| Compound | System | Functional | Remark | d(Hf–F) of the new bond in the product [Å] |
|---|---|---|---|---|
| monoclinic HfO$_{2}$(001) after amination, with 3.8 bridging NH$_{2}$ and 3.8 bridging OH per nm² | etch step *Hf + *NH2 + HF(g) + NH3(g) → *Hf-F + NH3(g) + NH3(g) (HF turning NH2 into NH3, with NH3 as the proton's relay), 1.06 nm² cell | r²SCAN+rVV10 | the surface is metastable, as it has a lower form | 1.98 |